{"formula": "B2NP", "sg": "No. 160", "case": "under biaxial strain of +1% in the (0001) plane", "xc": "SevenNet-0 (machine-learned potential)", "lowest q = 0 optical phonon frequency ν_opt (minus sign if imaginary) [cm⁻¹]": 264.8}